wurtzite InP (P63mc), (11-20) surface, 4.2 Å film
functional: HSE06@PBE
valence band maximum below the vacuum level: 6.01 eV
experimental value: InP (F-43m): ionisation energy = 5.85 eV

B2 FeCo, B-on-Co substitution (B_Co), 1 out of 16
functional: DFT (PBEsol)
remark: doubtful
substitution energy: 1.05 eV

Nb3ZrC4(11-20) surface (R-3m), 6.4-Å-thick slab
functional: DFT (PBE)
near-Fermi-level density of states (DOS, window half-width ≈ 0.2 eV): 0.414 states/eV per atom

AlB3N4, atomically thin sheet
functional: DFT (PBEsol)
average nearest-neighbor distance ⟨d_NN⟩: 1.497 Å
thickness t measured between outermost atomic centres: 0.000 Å
lattice constant a: 5.346 Å
average distance d_avg from B to the 3 nearest atoms: 1.491 Å
average distance d_avg from Al to the 3 nearest atoms: 1.710 Å

AgAu(11-20) surface (P-6m2), 7.3-Å-thick slab
functional: DFT (PBE)
electron work function: 4.69 eV

W2TaCN2 (Amm2)
functional: DFT (PBE)
volume: 10.6 Å³ per atom

GaAlO3(11-20) surface (R3c), 7.3-Å-thick slab
functional: DFT (PBEsol)
conduction band minimum below the vacuum level: 4.80 eV

Cr2CuSe4 (I41/amd)
functional: DFT (PBE)
near-Fermi-level density of states (DOS, window half-width ≈ 0.4 eV): 0.332 states/eV per atom
spin polarisation of the electronic states near the Fermi level: 63.30 %
maximum local spin moment: 2.774 Bohr magnetons
experimental value: Cr2CuSe4 (spinel, Fd-3m): ordered moment = 2.8079 μB (for Cr, 4.2 K, B site)

rock-salt PbTe(001) surface, 6.4-Å-thick slab
functional: LAK
conduction band minimum below the vacuum level: 2.82 eV
experimental value: PbTe (cubic, Fm-3m): electron affinity = 4.6 eV (298 K)

AlTa (R-3m), neutral Al monovacancy (V_Al), supercell size: 32 atoms
functional: DFT (PBE)
average displacement of first-nearest-neighbor atoms away from the defect site: -0.007 Å
greatest distance moved by any host atom: 0.033 Å

ZrBaPI(11-20) surface (R3m), 8.1-Å-thick slab
functional: vdW-DF-cx
electron work function: 2.38 eV

beta-Si3N4(0001) surface, 5.8-Å-thick slab
functional: DFT (PBEsol)
valence band maximum below the vacuum level: 6.23 eV

Ge5Si2C (P3m1), neutral C on the Si site (C_Si) (next to 4 Ge), biaxially strained by -0.5% in the (0001) plane (ordered-cell indices), supercell of 32 atoms
functional: DFT (LDA)
average displacement of first-nearest-neighbor atoms away from the defect site: -0.266 Å
greatest distance moved by any host atom: 0.356 Å

Sn3Si3Ge2 (Cm)
functional: PET-MAD-S 1.6 (machine-learned potential)
longitudinal sound velocity v_l (polycrystalline): 4.591 km s⁻¹
v_t (polycrystal): 2.557 km s⁻¹
Debye characteristic temperature from elastic data: 285.4 K

Mo2W5(110) surface (C2/m), 4.3-Å-thick slab
functional: DFT (PBEsol)
near-Fermi-level density of states (DOS, window half-width ≈ 0.2 eV): 1.030 states/eV per atom

Ni2BaAs2(001) surface (C2/m), 3.9-Å-thick slab
functional: DFT (PBEsol)
electron work function: 4.41 eV